{"formula": "CdZn4Se5", "sg": "I-4m2", "case": "+0.8% uniaxial strain parallel to [110]", "xc": "DFT (PBE)", "energy relative to the unstrained cell [meV/atom]": 0.168, "uniaxial stress, positive in tension [GPa]": 0.336}
{"formula": "GaTe", "case": "sheet, uniaxially strained in-plane by +4%, normal to a shortest lattice vector, remaining dimensions unchanged", "xc": "PBEsol+D3", "remark": "doubtful: it includes the strain energy of another functional's geometry", "energy relative to the unstrained cell [meV/atom]": 10.89}
{"formula": "BaPbSn2O6", "sg": "Amm2", "case": "under biaxial strain of +2% in the (001) plane", "xc": "DFT (PBE)", "energy relative to the unstrained cell [meV/atom]": 8.729, "mean in-plane stress, positive in tension [GPa]": 4.882}
{"formula": "W5Mo2", "sg": "Fmmm", "case": "+1.2% uniaxial strain parallel to [010]", "xc": "MACE-MPA-0 (machine-learned potential)", "energy relative to the unstrained cell [meV/atom]": 2.560, "uniaxial stress, positive in tension [GPa]": 4.275}
{"formula": "h-BN", "sg": "P63/mmc", "case": "under biaxial strain of +1% in the (0001) plane", "xc": "DFT-LDA", "energy relative to the unstrained cell [meV/atom]": 5.937, "mean in-plane stress, positive in tension [GPa]": 10.82}
{"formula": "MgCdZn2S4", "sg": "P3m1", "case": "+0.75% uniaxial strain parallel to [11-20]", "xc": "SevenNet-l3i5 (machine-learned potential)", "energy relative to the unstrained cell [meV/atom]": 0.234, "uniaxial stress, positive in tension [GPa]": 0.445}
{"formula": "NaVO2", "sg": "C2/m", "case": "+2.4% equibiaxial strain in (100), other strain components zero", "xc": "PET-OMat-S (machine-learned potential)", "energy relative to the unstrained cell [meV/atom]": 9.238, "mean in-plane stress, positive in tension [GPa]": 5.324}
{"formula": "MgCuP", "sg": "Pnma", "case": "[100], [001] shear strain component = +1.5%", "xc": "r2SCAN meta-GGA", "energy relative to the unstrained cell [meV/atom]": 0.626, "shear stress [GPa]": 0.907}
{"formula": "HfZr2CN2", "sg": "C2", "case": "+1.2% uniaxial strain parallel to [010]", "xc": "PET-OMat-S (machine-learned potential)", "energy relative to the unstrained cell [meV/atom]": 1.844, "uniaxial stress, positive in tension [GPa]": 4.038}
{"formula": "Ba2TiSnO6", "sg": "P4/mmm", "case": "-0.75% uniaxial strain parallel to [100]", "xc": "SevenNet-0 (machine-learned potential)", "energy relative to the unstrained cell [meV/atom]": 0.525, "uniaxial stress, positive in tension [GPa]": -1.638}
{"formula": "GaS", "case": "sheet, in-plane εxx = εyy = -3%", "xc": "CHGNet 0.3.0 (machine-learned potential)", "energy relative to the unstrained cell [meV/atom]": 12.11, "mean in-plane stress, positive in tension [N/m]": -2.655}
{"formula": "zincblende SiGe", "sg": "F-43m", "case": "under biaxial strain of +0.8% in the (001) plane", "xc": "DFT (PBEsol)", "energy relative to the unstrained cell [meV/atom]": 1.194, "mean in-plane stress, positive in tension [GPa]": 1.177}